Computed values

When Cl substituting for O (next to 4 Ga) in CuGa5O8 [F-43m] (1 in 16) is calculated with MGGAC, the DOS near E$_{F}$ (about ±0.4 eV) is 0.109 states/eV per atom, the total spin moment per cell is 0.045 μ_B and the highest spin moment of any atom is 0.010 μ_B.
When Pt substituting for Ta (site 1 of 2) in 4Hb-TaS2 [P63/mmc] (1 in 12) is calculated with MACE-MPA-0 (machine-learned potential) (remark: doubtful: it includes the strain energy of another functional's geometry), the ΔE$_{sub}$ is 2.90 eV.
We ran HSE06 on the (110) surface of AgBiF4 [I41md] (10.8 Å film) and found that its theoretical direct band gap is 4.706 eV.
We ran HISS on In$_{4}$P$_{2}$AsSb [P$\bar{4}$m2, tetragonal] and found that its theoretical widest gap in the density of states around E$_{F}$ is 0.811 eV and its theoretical energy separation between the highest filled and lowest empty states is 0.811 eV.
We ran GAM on SrB$_{2}$C$_{2}$ [I4/mcm, tetragonal] and found that its CBM effective mass is 1.23 m_0.
When IrPb$_{4}$ [P4/nbm, tetragonal] is calculated with PET-MAD-S 1.6 (machine-learned potential), the C44 is 17.12 GPa, the frequency of the highest optical mode at Γ in the computed cell is 106.3 cm⁻¹, the ν$_{H}$ is 0.310, the polycrystalline longitudinal sound velocity is 2.393 km/s, the transverse wave speed c$_{T}$ in a polycrystalline solid is 1.256 km/s and the Debye temperature Θ$_{D}$ from the average sound velocity is 139.5 K.
When BaSrAg$_{2}$Zn$_{2}$ [P$\bar{3}$m1, trigonal] is calculated with optB88-vdW, the DOS near E$_{F}$ (about ±0.2 eV) is 0.601 states/eV per atom.
When a neutral Gd-on-Cu antisite in GdCu2O4 [I41/a] (28-atom cell) is calculated with HSE06, the DOS near E$_{F}$ (about ±0.4 eV) is 0.066 states/eV per atom, the degree of spin polarisation around E$_{F}$ is 99.23 %, the total spin moment per cell is 39 μ_B and the highest spin moment of any atom is 6.946 μ_B.
When N$_{\mathrm{i}}^{×}$ in LaCoNi [P$\bar{6}$m2, hexagonal] (24-atom host supercell) is calculated with HISS, the degree of spin polarisation around E$_{F}$ is -13.25 %, the total spin moment per cell is 16.16 μ_B and the highest spin moment of any atom is 1.895 μ_B.
We ran HSE06 on Y3RhAl3Ge2 [P-62m] and found that its theoretical energy gap is 0.00 eV.
We ran r2SCANh on Al$_{6}$P$_{5}$As [C222, orthorhombic] and found that its theoretical widest gap in the density of states around E$_{F}$ is 2.280 eV and its theoretical energy separation between the highest filled and lowest empty states is 2.280 eV.
When Ir$_{\mathrm{Rh}}^{×}$ in Pu$_{2}$Ir$_{3}$Rh$_{3}$B$_{4}$ [P6/mmm, hexagonal] (24-atom host supercell) is calculated with PBEsol, the mean outward displacement of first-shell atoms from the defect site is 0.008 Å and the maximum change in position of a host atom is 0.009 Å.
When WPd$_{3}$Cu$_{2}$ [P4/mmm, tetragonal] is calculated with PBEsol, the minimum optical phonon frequency ω$_{min}$ at the Γ point (imaginary modes negative) is 81.85 cm⁻¹.
We ran PET-OMat-S (machine-learned potential) on HfZr2Ru3Co3Al3 [Imm2] and found that its transverse wave speed c$_{T}$ in a polycrystalline solid is 3.203 km/s and its Debye temperature Θ$_{D}$ from the average sound velocity is 434.5 K.
When a (1 0 0)-oriented Cd$_{2}$HgS$_{2}$Te surface [I$\bar{4}$m2, tetragonal] (6.5 Å thick film) is calculated with vdW-DF3-opt1 (remark: doubtful: it includes the strain energy of another functional's geometry), the γ$_{surf}$ is 0.40 J/m².
We ran PBEsol on LaNi$_{2}$BiAs [P4/nmm, tetragonal] (remark: doubtful) and found that its DOS near E$_{F}$ (about ±0.2 eV) is 0.445 states/eV per atom.